| Formula | System | Method | Remark | Isotropic hyperfine interaction constant of the ¹⁷O nucleus [MHz] | ¹⁷O hyperfine tensor eigenvalue closest to zero [MHz] | ¹⁷O HFC tensor principal value of intermediate magnitude [MHz] | Principal ¹⁷O hyperfine coupling constant of largest magnitude [MHz] |
|---|---|---|---|---|---|---|---|
| InGaZnO4 (amorphous, low density, 4.75 g/cm³) | O atom (neighbours Ga at 1.90 Å (which has 4 O), In at 2.08 Å (5 O), In at 2.09 Å (4 O); 3.0 Å from the defect) at an O vacancy (charge +1; the missing O was bonded to 1 In and 2 Ga; nearest metals In at 1.7 Å, Ga at 1.8 Å, Ga at 2.3 Å, Ga at 3.2 Å and Ga at 3.6 Å) | LAK on r2SCAN geometries | not checked against measurements; a learned potential made the glass; this form is never the stable one in HSE06 | -91.0 | -82.0 | -82.0 | -109 |